[ωB97M-V//r2SCAN+rVV10] amorphous HfO2 with 6.7×10¹⁴ OH/cm², reaction O-[C5H10F3Si]* + Hf(NMe2)4 → O-Hf(NMe2)3* + [C5H10F3Si]NMe2 (Hf(NMe2)4 = tetrakis(dimethylamido)hafnium) at a full inhibitor layer of (dimethylamino)dimethyl(3,3,3-trifluoropropyl)silane (bound by SiMe2(C2H4CF3)(NMe2) + H* → SiC5H10F3* + C2H7N; 1.7 per nm²), less one molecule per cell,, in-plane cell area 1.19 nm² (remark: not checked against measurements; one patch of a glass that a learned potential made): ΔE, separated reactants → adsorbed products = -1.41 eV